DFT results

Ga1 I6 Tl2 Y1 (space group No. 146), neutral point defect H_i, cell size N_atoms = 30 by vdW-DF-cx → net spin magnetic moment per cell 1 μ_B, maximum local spin moment 0.391 μ_B